r2SCAN on HSE06 geometries run on MgO [Fm-3m], Ga on Mg's site next to Sc on Mg's site, charge +1, spin 1/2, about C2v symmetry, nucleus: Mg with 6 O at 2.02 to 2.15 Å, 4.38 Å from the atom with the most spin, mean of 2 alike (remark: this charge is never the stable one; the isotropic part lacks core polarization) finished: isotropic ²⁵Mg hyperfine coupling a = -7.10 MHz, axial ²⁵Mg hyperfine coupling b (A∥ = a + 2b) = -0.38 MHz
r2SCAN on HSE06 geometries run on monoclinic ZrO2, hafnium replacing zirconium next to magnesium replacing zirconium, charge -1, spin 1/2, about C1 symmetry, nucleus: Mg with 6 O at 2.02 to 2.24 Å, part of the defect, 2.18 Å from the atom with the most spin (remark: this charge is never the stable one; the isotropic part lacks core polarization) finished: isotropic ²⁵Mg hyperfine coupling a = 1.98 MHz, axial ²⁵Mg hyperfine coupling b (A∥ = a + 2b) = -0.20 MHz
PBEsol on HSE06 geometries run on ferroelectric orthorhombic HfO2, magnesium replacing hafnium next to tantalum replacing hafnium, charge 0, spin 1/2, about C1 symmetry, nucleus: Mg with 7 O at 2.10 to 2.44 Å, part of the defect, 2.1 Å from the atom with the most spin (remark: this charge is never the stable one; the electron may be partly the host's own; the isotropic part lacks core polarization) finished: isotropic ²⁵Mg hyperfine coupling a = 2.63 MHz, axial ²⁵Mg hyperfine coupling b (A∥ = a + 2b) = -0.17 MHz
DD-PBE0 on HSE06 geometries run on rutile TiO2 [P42/mnm], Mg on Ti's site next to a vacancy of O, charge -1, spin 1/2, about C1 symmetry, nucleus: Mg with 5 O at 1.95 to 2.04 Å, part of the defect, 3.38 Å from the atom with the most spin (remark: the isotropic part lacks core polarization) finished: isotropic ²⁵Mg hyperfine coupling a = -0.02 MHz, axial ²⁵Mg hyperfine coupling b (A∥ = a + 2b) = -0.08 MHz
HSE06 run on monoclinic Ga2O3, beryllium replacing gallium next to magnesium replacing gallium, charge -1, spin 1/2, on the Ga site with 4 O at a mean 1.84 Å and the Ga site with 6 O at a mean 2.00 Å, about C1 symmetry, nucleus: Mg with 6 O at 2.00 to 2.17 Å, part of the defect, 2.17 Å from the atom with the most spin (remark: the isotropic part lacks core polarization) finished: isotropic ²⁵Mg hyperfine coupling a = 1.67 MHz, axial ²⁵Mg hyperfine coupling b (A∥ = a + 2b) = -0.24 MHz
PBEsol on HSE06 geometries run on 4H-SiC [No. 186], magnesium replacing silicon next to interstitial fluorine, 4H polytype, charge +1, spin 1, on the quasi-cubic site of Si, about Cs symmetry, nucleus: Mg with 1 F at 1.78 Å, 4 C at 2.03 to 2.23 Å and 3 Si at 2.55 to 2.58 Å, part of the defect, 2.12 Å from the atom with the most spin (remark: the isotropic part lacks core polarization) finished: isotropic ²⁵Mg hyperfine coupling a = 2.22 MHz, axial ²⁵Mg hyperfine coupling b (A∥ = a + 2b) = 1.47 MHz
HSE06 run on bixbyite In2O3 [No. 206], hafnium replacing indium next to magnesium replacing indium, charge +1, spin 1/2, on the In site with 6 O at a mean 2.18 Å and the In site with 6 O at a mean 2.19 Å, about C1 symmetry, nucleus: Mg with 6 O at 2.12 to 2.20 Å, part of the defect, 2.18 Å from the atom with the most spin (remark: the isotropic part lacks core polarization) finished: isotropic ²⁵Mg hyperfine coupling a = 2.02 MHz, axial ²⁵Mg hyperfine coupling b (A∥ = a + 2b) = -0.23 MHz
HSE06 run on wurtzite AlN [No. 186], magnesium replacing aluminum next to magnesium replacing aluminum, charge +1, spin 3/2, about C1 symmetry, nucleus: Mg with 4 N at 1.97 to 2.13 Å, part of the defect, 2.05 Å from the atom with the most spin (remark: the isotropic part lacks core polarization) finished: isotropic ²⁵Mg hyperfine coupling a = 5.06 MHz, axial ²⁵Mg hyperfine coupling b (A∥ = a + 2b) = -0.73 MHz